Calculated properties

| Compound | Case | Theory | Remark | Eem^vert (h⁺ capture, initial q = +1) [eV] | E_opt (vertical), hole photoionization to the valence band from charge +2 [eV] |
|---|---|---|---|---|---|
| monoclinic hafnia | Hg(Hf) center, spin state with total moment 0 μB for defect charge +2 and 1 μB for defect charge +1 | HISS | the host also self-traps holes; such values missed their lab check | 0.10 | 2.69 |